Calculated properties

* 4H-silicon carbide, yttrium-on-silicon substitution, 4H polytype, charge 0, spin 1/2, on the quasi-cubic site of Si, about Cs symmetry, nucleus: Y with 5 C at 2.20 to 2.91 Å, part of the defect, 2.23 Å from the atom with the most spin: HSE (remark: the isotropic part lacks core polarization) ⁸⁹Y hyperfine A-tensor eigenvalue of smallest magnitude 4.88 MHz, intermediate-magnitude principal component of A(⁸⁹Y) 7.07 MHz, largest-magnitude principal value of the ⁸⁹Y hyperfine tensor -34.3 MHz
* C-type yttria, oxygen divacancy, charge -1, spin 1/2, about C2 symmetry, nucleus: Y with 5 O at 2.28 to 2.31 Å, 3.96 Å from the atom with the most spin, mean of 2 alike: HSE (remark: hardly checked against measurements for such a metal; the orbital term is left out, and may be large; the isotropic part lacks core polarization) ⁸⁹Y hyperfine A-tensor eigenvalue of smallest magnitude -36.1 MHz, intermediate-magnitude principal component of A(⁸⁹Y) -37.9 MHz, largest-magnitude principal value of the ⁸⁹Y hyperfine tensor -43.2 MHz